{"compound": "triclinic K4AuTlSn3", "space_group": "P1", "method": "HSE06", "theoretical direct gap Eg^dir [eV]": 0.65}
{"compound": "rhombohedral K2AgTeI", "space_group": "R-3m", "method": "HSE06", "theoretical direct gap Eg^dir [eV]": 1.66}
{"compound": "orthorhombic LiLuO2", "space_group": "Pnma", "method": "r2SCAN", "theoretical direct gap Eg^dir [eV]": 4.96}
{"compound": "monoclinic KSbO2", "space_group": "C2/c", "method": "HSE06", "theoretical direct gap Eg^dir [eV]": 2.82}
{"compound": "trigonal BS", "space_group": "P-3m1", "method": "HSE06", "theoretical direct gap Eg^dir [eV]": 4.49, "density ρ [g/cm^3]": 2.20}
{"compound": "B-type Y2O3", "method": "HSE06", "theoretical direct gap Eg^dir [eV]": 5.82, "lab value": "Y2O3 (Ia-3): band gap 5.6 eV (approximate)"}
{"compound": "tetragonal SrCaS2", "space_group": "P4/mmm", "method": "HSE06", "theoretical direct gap Eg^dir [eV]": 3.41}
{"compound": "trigonal MnThI6", "space_group": "P-31c", "method": "r2SCAN+U", "theoretical direct gap Eg^dir [eV]": 3.14}
{"compound": "monoclinic PdBrF", "space_group": "P2_1", "method": "HSE06", "theoretical direct gap Eg^dir [eV]": 2.30}
{"compound": "trigonal Ba2PtTiSe6", "space_group": "P-3m1", "method": "HSE06", "theoretical direct gap Eg^dir [eV]": 0.95}
{"compound": "triclinic FrTlSn2Po6", "space_group": "P1", "method": "HSE06", "theoretical direct gap Eg^dir [eV]": 0.80}
{"compound": "rhombohedral CsLaS2", "space_group": "R-3m", "method": "r2SCAN+rVV10", "theoretical direct gap Eg^dir [eV]": 2.93}
{"compound": "orthorhombic ThN2Br2", "space_group": "Immm", "method": "rev-vdW-DF2", "theoretical direct gap Eg^dir [eV]": 1.01}
{"compound": "Cu2SO4", "space_group": "Fddd", "method": "HSE06", "theoretical direct gap Eg^dir [eV]": 3.05}
{"compound": "HeNiO2", "space_group": "R-3m", "method": "r2SCAN+rVV10", "theoretical direct gap Eg^dir [eV]": 2.05}
{"compound": "ThAs2O7", "space_group": "C2/c", "method": "PBE", "theoretical direct gap Eg^dir [eV]": 4.09}
{"compound": "rhombohedral RbBiF6", "space_group": "R-3", "method": "r2SCAN", "theoretical direct gap Eg^dir [eV]": 3.95}
{"compound": "GdCdAlTiO6", "space_group": "Pc", "method": "r2SCAN+U", "theoretical direct gap Eg^dir [eV]": 3.64}
{"compound": "monoclinic KLuBeF6", "space_group": "P2_1/m", "method": "HSE06", "theoretical direct gap Eg^dir [eV]": 9.73, "density ρ [g/cm^3]": 4.73, "energy above the convex hull of competing phases [meV per atom]": -13}
{"compound": "LuAsTe", "space_group": "Pnma", "method": "r2SCAN", "theoretical direct gap Eg^dir [eV]": 0.41}
{"compound": "monoclinic P2O2Cl2F2", "space_group": "P2_1/m", "method": "r2SCAN+D4", "theoretical direct gap Eg^dir [eV]": 5.50}
{"compound": "orthorhombic Mg2SiO4", "space_group": "Imma", "method": "r2SCAN", "theoretical direct gap Eg^dir [eV]": 4.93, "lab value": "Mg2SiO4 (forsterite, Pnma): band gap 8.4 eV (single crystal)"}
{"compound": "tetragonal TiCl2F", "space_group": "P4_2/mmc", "method": "r2SCAN+U", "theoretical direct gap Eg^dir [eV]": 1.84}
{"compound": "rhombohedral Cs2Si2S5", "space_group": "R3", "method": "HSE06", "theoretical direct gap Eg^dir [eV]": 4.44}
{"compound": "CsMn2AsS", "space_group": "P4/mmm", "method": "r2SCAN+rVV10", "theoretical direct gap Eg^dir [eV]": 0.97}
{"compound": "monoclinic Hf2(CN2)N2", "space_group": "P2_1/c", "system": "nonmagnetic calculation", "method": "r2SCAN", "theoretical direct gap Eg^dir [eV]": 2.90}
{"compound": "NaCuO", "space_group": "I4/mmm", "method": "HSE06", "theoretical direct gap Eg^dir [eV]": 2.76, "density ρ [g/cm^3]": 3.71, "energy above the convex hull of competing phases [meV per atom]": -84}
{"compound": "PbFCl-type PrOCl", "space_group": "P4/nmm", "method": "HSE06", "remark": "4f levels left out", "theoretical direct gap Eg^dir [eV]": 5.97}
{"compound": "monoclinic BiCuS2", "space_group": "P2_1/m", "method": "HSE06+D3", "theoretical direct gap Eg^dir [eV]": 1.06, "theoretical energy gap including spin-orbit interaction [eV]": 0.67, "density ρ [g/cm^3]": 6.70, "energy above the convex hull of competing phases [meV per atom]": 82, "lab value": "BiCuS2 (Pnma): band gap 1.65 eV (approximate value); BiCuS2 (emplectite, Pnma): density 6.38 g/cm³"}
{"compound": "hexagonal NaCuTe", "space_group": "P6_3/mmc", "method": "HSE06", "theoretical direct gap Eg^dir [eV]": 1.69}
{"compound": "triclinic LaMoO4Br", "space_group": "P-1", "method": "HSE06", "theoretical direct gap Eg^dir [eV]": 3.55}
{"compound": "orthorhombic YAsTe", "space_group": "Pnma", "method": "HSE06", "theoretical direct gap Eg^dir [eV]": 0.60}